DFT results

Q: What does HSE06 ΔSCF on r2SCAN+rVV10 geometries give for an N atom (bonded to H and 2 C, and to Hf of the surface) of intact adsorbed HNMe2 on OH-terminated m-HfO₂(001) (7.6 bridging OH nm⁻²) (adsorbate coverage of 0.95 per nm²) (remark: not checked against measurements)?
A: The core-level N 1s binding-energy shift relative to N bonded to H and 2 C in gaseous HNMe2 is 0.12 eV.

Q: What does HSE06 ΔSCF on r2SCAN+rVV10 geometries give for an N atom (in C9H17N2Zr; bonded to 2 C and Zr, and to Zn of the surface; one of 2 alike) of reacted ZrCp(NMe2)3 (split into C9H17N2Zr (on O and Zn) and C2H6N (on Ga)) on clean amorphous InGaZnO₄ (adsorbate coverage of 0.86 per nm²) (remark: not checked against measurements; one small patch, and a learned potential made the glass; other products may be lower)?
A: The N 1s CLS relative to gas-phase ZrCp(NMe2)3 reference (N bonded to 2 C and Zr, mean over 3 atoms) is 1.96 eV.

Q: What does RPBE ΔSCF on r2SCAN+rVV10 geometries give for an N atom (in C2H6N; bonded to 2 C, and to 2 Rh of the surface) of the adsorbed product of the step SiMe3(NMe2) → SiMe3* + NMe2* on Rh(111) (clean surface) (adsorbate coverage of 1.01 per nm²) (remark: not checked against measurements; the product may have lower forms)?
A: The core-level N 1s binding-energy shift (relative to N bonded to 2 C and Si in gaseous SiMe3(NMe2), after adding the adsorbate-free surface's work function) is -0.27 eV.

Task: estimate the r2SCAN ΔSCF on r2SCAN+rVV10 geometries result for an N atom (bonded to O and N) of intact adsorbed N2O on Al(111) (clean surface) (adsorbate coverage of 0.91 per nm²) (remark: not checked against measurements; at best metastable, as a reacted form is lower).
Answer: core-level N 1s binding-energy shift (relative to N bonded to N and O in gaseous N2O, after adding the adsorbate-free surface's work function) -9.82 eV, initial-state part of the N 1s shift (relative to N bonded to N and O in gaseous N2O, after adding the adsorbate-free surface's work function) -3.07 eV and final-state (screening) part of the N 1s shift (relative to N bonded to N and O in gaseous N2O, after adding the adsorbate-free surface's work function) -6.75 eV

Q: What does PBEsol ΔSCF on HSE06 geometries give for an N atom (bonded to 3 Si at 1.66 to 1.76 Å; 5.3 Å from the defect's centre; 5.4 Å into the amorphous Si3N4 from the interface at the metal face (0001) of Al0.25Ga0.75N) at an N vacancy (charge -1; 3.7 Å into the amorphous Si3N4 from the interface at the N face (000-1) of Al0.25Ga0.75N) in a stack of Si₃N₄/Al₀.₂₅Ga₀.₇₅N (polar faces) (remark: atoms' shifts narrowly missed their lab check; one small model of the interface)?
A: The EB(N 1s, with defect) − EB(N 1s, same atom without defect) is -0.08 eV, the initial-state term of ΔEB(N 1s) relative to the same atom in the defect-free model is -0.08 eV and the core-hole screening contribution to the N 1s shift with respect to the same atom in the absence of the defect is 0.00 eV.

Task: estimate the PBEsol ΔSCF on r2SCAN geometries result for the Be–As complex (Be_Ga–As_N) in alpha-GaN (charge +1, atom: N with 1 Be at 1.74 Å, 2 Ga at 2.02 Å and 1 As at 2.22 Å, 1.7 Å from the defect) (remark: such values missed their lab check; less sure, as charge may have moved towards the hole).
Answer: EB(N 1s) − EB(N 1s, perfect crystal) 0.81 eV

Task: estimate the RPBE ΔSCF on r2SCAN+rVV10 geometries result for an N atom (in C3H8N; bonded to 2 C, and to Ti of the surface) of the adsorbed product of the step Zr(NEtMe)4 → Zr(NEtMe)3* + NEtMe* on clean TiN(100) slab (adsorbate coverage of 0.86 per nm²) (remark: not checked against measurements; the product may have lower forms; the hole is probably overscreened in this small cell).
Answer: core-level N 1s binding-energy shift (relative to N bonded to 2 C and Zr in gaseous Zr(NEtMe)4, after adding the adsorbate-free surface's work function) -2.10 eV

Task: estimate the HSE06 ΔSCF on r2SCAN+rVV10 geometries result for an N atom (bonded to 2 C and Hf; one of 3 alike) of intact adsorbed Hf(NEtMe)4 on amorphous SiO₂ with 4.1 F atoms/nm² (adsorbate coverage of 0.69 per nm²) (remark: not checked against measurements; one small patch, and a learned potential made the glass; the surface is metastable, as it has a lower form).
Answer: N 1s BE shift with respect to N attached to 2 C and one Hf in gas-phase tetrakis(ethylmethylamino)hafnium 0.60 eV

Task: estimate the r2SCAN ΔSCF result for the P–Hf complex (P_Si–Hf_Si) in beta-Si₃N₄ (charge -3, atom: N with 2 Si at 1.72 to 1.77 Å, 1 P at 1.83 Å and 1 Hf at 2.37 Å, 1.8 Å from the defect) (remark: such values missed their lab check).
Answer: ΔEB(N 1s) relative to the same site in the perfect lattice -1.03 eV, N 1s core-level shift with respect to the site-averaged pristine bulk value -0.93 eV, initial-state component of the nitrogen 1s XPS chemical shift, referenced to the same crystallographic site in the defect-free host -0.61 eV and screening contribution to the N 1s binding-energy shift with respect to the corresponding site in the pristine crystal -0.42 eV

Q: What does r2SCAN ΔSCF on r2SCAN+rVV10 geometries give for an N atom (in C8H25N4Ti; bonded to 2 C and Ti; accepting an H bond from O; one of 3 alike) of reacted Ti(NMe2)4 (turned into C8H25N4Ti (with H from the slab, on O)) on hydroxylated anatase TiO₂(001) surface (4.7 terminal OH/nm²) (adsorbate coverage of 0.78 per nm²) (remark: not checked against measurements; the real surface's full reconstruction is left out; other products may be lower)?
A: The N 1s CLS vs. N bonded to 2 C and Ti in gaseous tetrakis(dimethylamido)titanium(IV) is 0.66 eV, the initial-state part of the N 1s shift (relative to N bonded to 2 C and Ti in gaseous Ti(NMe2)4) is 1.71 eV and the final-state (screening) part of the N 1s shift (relative to N bonded to 2 C and Ti in gaseous Ti(NMe2)4) is -1.05 eV.

Q: What does r2SCAN ΔSCF on r2SCAN+rVV10 geometries give for an N atom (bonded to 2 C and Zr) of intact adsorbed ZrCp(NMe2)3 on clean NiSi(010) surface (indexed in Pnma with b as the shortest axis) (adsorbate coverage of 0.44 per nm²) (remark: not checked against measurements; the thin slab distorts; the surface is metastable, as it has a lower form; partly dissociated, with a bond stretched by over 18%)?
A: The core-level N 1s binding-energy shift (relative to N bonded to 2 C and Zr in gaseous ZrCp(NMe2)3, a mean over 3 such atoms, after adding the adsorbate-free surface's work function) is -0.05 eV, the initial-state part of the N 1s shift (relative to N bonded to 2 C and Zr in gaseous ZrCp(NMe2)3, a mean over 3 such atoms, after adding the adsorbate-free surface's work function) is 1.94 eV and the final-state (screening) part of the N 1s shift (relative to N bonded to 2 C and Zr in gaseous ZrCp(NMe2)3, a mean over 3 such atoms, after adding the adsorbate-free surface's work function) is -1.99 eV.

Q: What does HSE06 ΔSCF give for an N atom (bonded to 3 Ga at 1.84 to 1.85 Å; 2.1 Å from the defect's centre; 6.2 Å into the GaN from the interface at the N face (000-1) of GaN) at a Ga vacancy (charge -3; 6.1 Å into the GaN from the interface at the Ga face (0001) of GaN) in a stack of Al2O3 on GaN(0001) (remark: atoms' shifts narrowly missed their lab check; one small model of the interface; the glass has partly ordered)?
A: The EB(N 1s, with defect) − EB(N 1s, same atom without defect) is -2.59 eV.